DFT results

With LC-ωPBE, we obtain for a Ga dangling bond (back-bonds to two As and one O) near Al2O3 on In0.5Ga0.5As(001) with a cation-terminated surface (0.5 Å into the In0.5Ga0.5As from interface 1, the upper cation-terminated (001) face of In0.5Ga0.5As against Al2O3, total charge 0, reaction: Ga• + H2O → Ga-OH + H) (remark: one path at one site in one model; the dangling bond's spin starts on another atom; the released atom ends up bonded, not free; not checked against measurements) a TS energy referenced to the separated reactants, neutral dangling bond and gas-phase H2O of 0.52 eV.
With r2SCAN, we obtain for a Ga dangling bond (backed by three N) near the interface of Si3N4 on the polar faces of GaN (0.6 Å into the GaN from interface 1, the Ga face, (0001), of GaN against Si3N4, total charge 0, reaction: Ga• + H2O → Ga-OH + H) (remark: one path at one site in one model; the bonds that change differ from those named; the released atom ends up bonded, not free; not checked against measurements) a TS energy referenced to the separated reactants, neutral dangling bond and gas-phase H2O of 0.63 eV.